Calculated properties

crystal, system, functional, remark, "binding energy of the Ru 3d5/2 photoemission line (zero at the Fermi level, calibrated using one measured line) [eV]", Ru 3d5/2 chemical shift referenced to the substrate's own Ru 3d5/2 line [eV], ΔBE_initial(Ru 3d5/2) vs. substrate peak [eV], screening component of the substrate-referenced ruthenium 3d5/2 binding-energy shift [eV]
"Ru(0001), with a quarter layer of O in hcp hollows (2×2)", "surface Ru atom (bonded to 9 Ru, and to I of the adsorbate; 1.2 Å below the adsorbate-free surface's top heavy atom; one of 2 alike) beside intact adsorbed TiI4, coverage 0.99 per nm²", r2SCAN ΔSCF on r2SCAN+rVV10 geometries, "its lab check passed, but had no case like this; partly dissociated, with a bond stretched by over 18%; at best metastable, as a reacted form is lower; a bond of the surface opens", 279.56, -0.44, -0.39, -0.05